DFT results

PBE run on N2ScY [P4/mmm], at the lattice parameters of ScInN2 (remark: without LO-TO splitting) finished: highest phonon wavenumber at q = 0 (without LO–TO splitting) = 542 cm^-1
TPSS run on SnGeSi14 [P-4m2] finished: hole conductivity effective mass (directional harmonic mean) = 0.219 m0
rSCAN run on Cu3Au-type MnNi3 finished: total magnetic moment per atom = 1.38 Bohr magnetons per atom [lab value: saturation moment per atom 1.1 μB (Cu3Au type, 0 K, ordered state)]
WC run on BiCs2CuF6 [Fm-3m] finished: hole conductivity effective mass (directional harmonic mean) = 1.221 m0